First-principles data

Q: What does RPBE//rev-vdW-DF2 give for the reaction Ni(acac)2* → Ni(acac)* + acac* on Al/Ni-terminated NiAl(110) precovered with 1.8 acac per nm² (1.64 nm² cell, acac: acetylacetonate) (remark: DFT didn't follow the whole path; the reactant is unbound in this method, so this means little)?
A: The E_a from the adsorbed reactant is 0.89 eV.